DFT results

| Compound | Case | Theory | Remark | Result |
|---|---|---|---|---|
| bare α-Al2O3(0001) | surface Al atom (bonded to 3 O, and to C of the adsorbate; 0.2 Å above the adsorbate-free surface's top heavy atom) beside intact adsorbed CO, coverage 0.73 per nm² | r²SCAN ΔSCF on r²SCAN+rVV10 geometries | - | binding energy offset of the aluminum 2p3/2 photoemission peak from the substrate's own peak 0.11 eV; Al 2p3/2 core-level shift excluding final-state screening, relative to the same line of the substrate -0.33 eV; final-state (screening) contribution to the Al 2p3/2 binding energy shift from the substrate line 0.44 eV |
| Ni–Pb pair (neutral atoms, isolated) | lowest electronic state found, interaction energy divided by the bare nuclear Coulomb repulsion | scalar-relativistic r²SCAN | not checked against measurements; lacks spin-orbit coupling, which matters here | Coulomb screening factor for atoms 1.6 Å apart 0.000523; Coulomb screening factor for atoms 1.8 Å apart 0.000131; Coulomb screening factor for atoms 2 Å apart -5.43e-05; Coulomb screening factor for atoms 2.2 Å apart -0.000136 |
| vacancy-compensated La-doped Hf₀.₇₅Zr₀.₂₅O₂ (monoclinic, P21/c) with 12.5% La on cation sites and 3.12% vacancies on O sites | zero stress, one Hf₂₁Zr₇La₄O₆₂ special quasirandom structure (SQS) | r²SCAN+rVV10 | not checked against measurements | arithmetic mean of the Voigt and Reuss bulk moduli 176 GPa; shear modulus G (VRH) 83 GPa |
| low-density a-InGaZnO₄ model with ρ = 5.53 g·cm⁻³ | O atom (bonded to 1 Ga and 3 Zn at 1.87 to 2.07 Å), undefected host, quenched structure no. 7 | LAK on r²SCAN geometries | such values missed their lab check; a learned potential made the glass | C_Q(¹⁷O) -2.79 MHz |